First-principles data

Crystal  Symmetry  Theory  O 2p orbital occupancy per atom  Band center ε_2p − E_VBM of occupied O states [eV]
Ba2As6O11  P-1  r²SCAN  5.0  -3.06